According to rev-vdW-DF2, C2H5 adsorbed on Ru(0001) precovered with 2.9 tmm per nm² (1.02 nm² cell, tmm: trimethylenemethane) has a shortest bond from adsorbate C to surface Ru of 2.19 Å, a shortest bond from adsorbate H to surface Ru of 1.96 Å, a longest C-H bond length within the adsorbate of 1.16 Å and a C-C bond length within the adsorbate of 1.53 Å.